Computed values

## TaNbW8Mo2 in P-1
BEEF-vdW results
atomic volume: 16.4 A^3/atom